Calculated properties

Formula	Symmetry	System	Method	Remark	Result
monoclinic HfO2	-	Mg–Nb defect pair (MgHf–NbHf), charge 0, spin 1/2, about C1 symmetry, nucleus: O with 3 Hf at 2.03 to 2.16 Å, 2.88 Å from the atom with the most spin	HSE06	this charge is never the stable one	net p spin on the atom (in its PAW sphere) 0.025 electrons
the intermediate in the aqueous oxidation of the Si-Ge bond of SiH2(GeH3)-GeH3 (a cluster model of SiGe) by H2O2	-	2 further explicit waters, etchant at 1 mol/L, multistep oxidation; at this point: adduct	ωB97M-V/SMD//B3LYP-D4	-	Si-Ge Wiberg bond order (bond to the leaving group) 0.90; intrinsic atomic orbital charge on the central Si 0.61 e; intrinsic atomic orbital charge on the leaving Ge 0.16 e; Si-O Wiberg bond order (new bond) 0.41
amorphous phase of In-Ga-Zn-O with 1:4:1 cation stoichiometry	-	In atom (bonded to 5 O; 3.83 Å from the defect) at interstitial H (charge -1; as a hydroxyl; nearest metals Ga at 2.4 Å, Ga at 2.5 Å, In at 2.5 Å, Ga at 3.3 Å and Ga at 3.5 Å)	r2SCAN	such values missed their lab check, which had only other elements; a learned potential made the glass; the structure isn't a minimum in HSE06; metals trap two of the electrons, and in HSE06 such forms are almost never as stable as charge +1; includes a lasting rearrangement of the glass	quadrupole coupling C_Q of ¹¹⁵In 176 MHz; field-gradient asymmetry η 0.76
transition state 2 in the aqueous-phase scission of the Ge-Si bond of GeH(SiH3)(OH)-SiH3, a cluster model of SiGe, by the OH⁻ anion accompanied by N(CH3)4⁺	-	3 further explicit waters, etchant at 1 mol/L, its parts already together, direct path with no adduct; at this point: H transfer	B3LYP-D4/C-PCM	-	Ge-Si distance (bond to the leaving group) 4.130 Å; magnitude of the imaginary frequency 1130 cm-1
α-cristobalite SiO2(101) slab with 4.9 single Si–OH groups per square nanometer of surface	-	reaction O-Si(SiCl3)Cl2* + NH3 → O-SiCl2(NH2)* + SiHCl3 (co-reactant's ligand exchange; following O-H* + Si2Cl6 → O-Si(SiCl3)Cl2* + HCl; the grafted Si is bonded to one O of the surface; SiCl3 = trichlorosilyl), in-plane supercell area of 1.63 nm²	transition-state theory on rev-vdW-DF2//r²SCAN+rVV10	r2SCAN+rVV10 missed its lab check on barriers	log10 of the rate constant of crossing the barrier in s⁻¹ (from the adsorbed state, 300 °C) 3.8; log10 of the rate constant of crossing the barrier in s⁻¹ (from the adsorbed state, 400 °C) 5.1
anatase TiO2 with 1 W for Ti and 2 N for O in 16 formula units	-	lowest arrangement found, stress-free	HSE06 on r²SCAN+rVV10 geometries	the same calculation in r2SCAN+rVV10 missed its lab check; these methods wrongly put other TiO2 phases below rutile	energy relative to the rutile phase -93.1 meV per formula unit
amorphous In-Zn oxide (In:Zn = 1:2)	-	O atom (bonded to 4 In; 3.06 Å from the defect) at interstitial H (charge -1; as a hydroxyl; nearest metals In at 2.5 Å, In at 2.6 Å, In at 2.8 Å, In at 2.9 Å and In at 3.3 Å)	r2SCAN	not checked against measurements; a learned potential made the glass; metals trap two of the electrons, and in HSE06 such forms are almost never as stable as charge +1; includes a lasting rearrangement of the glass; without the cell's charged background, about 0.2 eV higher per unit of positive charge; with the core hole its sign may differ	initial-state O 1s binding-energy shift (relative to its element's mean in the defect-free film) 0.25 eV; initial-state O 1s binding-energy shift (relative to the same atom without the defect) 0.17 eV
tetragonal (P42/nmc) HfO2 with La on 6.25% of the cation sites and compensating vacancies on 1.56% of the O sites	-	clamped to the polar phase's (111) plane at -3% biaxial strain, in its own lowest orientation, one quasi-random Hf30La2O63 cell	r²SCAN+rVV10	this method missed its lab check; the tetragonal cell is distorted, and is tetragonal only on average	energy relative to the polar Pca21 film -10.3 meV per formula unit
amorphous phase of In-Ga-Zn-O with 5:1:6 cation stoichiometry	-	O vacancy (charge +1)	LAK on r²SCAN geometries	not checked against measurements; a learned potential made the glass; such forms are almost never the stable ones; most sites may ionize in a larger cell; some sites aren't minima in HSE06; some sites have a separate and much higher structure than the next lower charge's	standard deviation of the whole ESR pattern from In, Ga and H hyperfine splittings (mean over 20 sites) 188.4 mT; standard deviation of the whole ESR pattern from In, Ga and H hyperfine splittings (lowest of 20 sites) 13.0 mT; standard deviation of the whole ESR pattern from In, Ga and H hyperfine splittings (highest of 20 sites) 487.6 mT; scatter (1σ) of the standard deviation of the whole ESR pattern from In, Ga and H hyperfine splittings (over 20 sites) 142.0 mT
a 3-atom Fe cluster on Ti(0001)	-	lowest form found, unreacted with the surface	RPBE	the same calculation in r2SCAN+rVV10 missed its lab check; rests on an intact structure that is metastable against reacting with the surface; the slab's magnetism may be an artefact; its magnetic state differs between methods	binding energy per atom against isolated adatoms (positive if bound) 0.14 eV; energy to detach one atom as an isolated adatom 0.29 eV; energy per atom relative to the bulk metal 0.28 eV; binding energy per atom against free atoms (positive if bound) 3.99 eV
β-Ga2O3	-	Fe–Ge defect pair (FeGa–GeGa), global-minimum configuration found for each charge state	DD-r²SCAN	not checked against measurements	relaxation volume (charge 0) 3.9 Å³
non-crystalline Ga-Zn oxide of metal composition Ga:Zn = 5:1	-	Ga atom (bonded to 4 O; 2.39 Å from the defect) at interstitial H (charge +1; as a hydroxyl; nearest metals Ga at 2.4 Å, Zn at 2.6 Å, Ga at 2.6 Å, Zn at 3.1 Å and Ga at 3.1 Å)	r2SCAN	such values missed their lab check; a learned potential made the glass; includes a lasting rearrangement of the glass	quadrupole coupling C_Q of ⁷¹Ga 27.7 MHz; field-gradient asymmetry η 0.31
loss of one H atom from adsorbed Ir(CH2CHCH2)3 to the Ir(111) surface, leaving Ir(CH2CHCH2)2(CH2CHCH)* and H*	-	-	optB88-vdW//rev-vdW-DF2	the same calculation in rev-vdW-DF2 missed its lab check	activation barrier from the adsorbed reactant 0.28 eV; energy of the transition state relative to the gas-phase reactant -1.13 eV
amorphous Si3N4 slab bearing 4.3 NH2 and 4.3 NH per square nanometer of surface	-	etch step (*N)SiF3 + HF(g) + HF(g) → *NH + HF(g) + SiF4(g) (HF breaking the last Si-N back bond, with a second HF as the proton's relay; once the site has reacted with 2 HF), initial d(Si-F) = 1.57, 1.58, 1.59 Å and d(Si-N) = 1.68 Å at the reacting Si, 1.68 Å bond broken, cell area 1.16 nm²	HSE06-D3(BJ)//r²SCAN+rVV10	r2SCAN+rVV10 missed its lab check on barriers; a barrierless path may exist; a higher saddle may lie on the way; its edge-sharing tetrahedra may be unusually reactive; one patch of a glass that a learned potential made; one site of one small amorphous model; the reference surface relaxed to a lower form; the saddle covers only a later part of the step; the surface is metastable, as it has a lower form	transition-state energy (relative to the separated reactants) -0.48 eV
Mo	Im-3m	adsorbed atomic S on the (110) surface, unreconstructed, with the step along [1-11], on the vicinal (5 4 -1) surface with terraces 11.5 Å wide, one S per 8.1 Å of step, with S at the step, bonded to 2 Mo of the step's edge	PBEsol	-	height above the unrelaxed step edge 1.53 Å; offset from the unrelaxed step edge towards the lower terrace 0.85 Å; shortest S-Mo distance 2.30 Å
O interstitial near the amorphous HfO2/amorphous In2O3 interface	-	1.7 Å into the amorphous HfO2 from interface 2, bonded to 2 In + 1 O at charge +2, bonded to 2 Hf + 1 In at charge -2	TASK	one site in one model; shallow levels aren't counted; includes a wider rearrangement of the stack; the defect moves or rebonds away from this site; its depth differs with its charge	stable charge with the Fermi level at the VBM of amorphous In2O3 2 e; stable charge with the Fermi level at the CBM of amorphous In2O3 -2 e
gaseous CNMe	-	name: methyl isocyanide	G0W0@ωB97X-D3(BJ)//ωB97X-D3(BJ)	not checked against measurements	binding energy of occupied level 5 (counted from the highest, with levels of like energy grouped) 25.2 eV; binding energy of occupied level 6 (counted from the highest, with levels of like energy grouped) 30.2 eV
(111)-oriented bixbyite In2O3 with a bare surface	-	surface O atom (bonded to O and 2 In; 0.2 Å below the adsorbate-free surface's top heavy atom) beside reacted F2 (split into 2 × F (on In)), 0.56 nm⁻² coverage	r²SCAN on r²SCAN+rVV10 geometries	other products may be lower; less sure, as electrons probably drifted into a level that the hole pulls down	Bader charge of O (with the core hole, counting its charge) -0.39 e
Si	-	Au–Ga defect pair (AuSi–GaSi), charge +1, spin 1/2, about Cs symmetry, nucleus: Si with 3 Si at 2.34 to 2.36 Å and 1 Au at 2.42 Å, with the most spin	r²SCAN on HSE06 geometries	the isotropic part lacks core polarization	isotropic ²⁹Si hyperfine coupling a -69.4 MHz; axial ²⁹Si hyperfine coupling b (A∥ = a + 2b) -26.4 MHz
one adsorbed platinum atom at a step with a triangular microfacet (B type) on the (0001) surface of ruthenium	-	-	transition-state theory on r²SCAN+rVV10 with PBEsol's prefactor	this method missed its lab check on barriers; the program warned about an electronic state; the slab's magnetism may be an artefact; the prefactor is assumed, and may be tenfold off	rate per path of descending the step by exchange (25 °C) 0.52 s⁻¹; rate per path of descending the step by exchange (100 °C) 180 s⁻¹; rate per path of descending the step by exchange (250 °C) 130000 s⁻¹; rate per path of descending the step by exchange (400 °C) 5.3e+06 s⁻¹
Ba-substituted polar orthorhombic Hf0.25Zr0.75O2 with Ba on 6.25% of cation sites and 3.12% of the O sites vacant to compensate it	-	zero stress, one Zr23Hf7Ba2O62 special quasirandom structure (SQS)	HSE06 on r²SCAN+rVV10 geometries	not checked against measurements	calculated band gap (counting any defect levels) 5.24 eV
Ti2N	P42/mnm	Sc migration by the vacancy mechanism, on Ti's site, paired with a vacancy of Ti	RPBE on r²SCAN geometries	the same calculation in r2SCAN missed its lab check	activation energy of diffusion at a fixed vacancy concentration 2.16 eV
Ge	Fd-3m	C substituting for Ge at the Lomer dislocation, Burgers vector 1/2⟨110⟩, line along ⟨110⟩, glide plane (001), core structure: 5/7 ring, one defect per 16.1 Å of line	HSE06 on r²SCAN geometries	not checked against measurements; an electronic state is unsure; the crystal between the cell's cores is strongly sheared	most stable charge state (at the core, Fermi level 12% of the way up the gap) 0.00 e; most stable charge state (in the bulk, Fermi level 12% of the way up the gap) 0.00 e
surface reaction SiHN(CH3)2_ads → N(CH3)2_ads + SiH_ads at the Co/Si-terminated (110) surface of CoSi2	-	-	harmonic transition-state theory on rev-vdW-DF2	this method missed its lab check on barriers	log10 of the forward rate constant in s⁻¹ (200 °C) 6.9; log10 of the forward rate constant in s⁻¹ (300 °C) 7.8; log10 of the forward rate constant in s⁻¹ (400 °C) 8.5; log10 of the backward rate constant in s⁻¹ (300 °C, per site at unit coverages) 3.1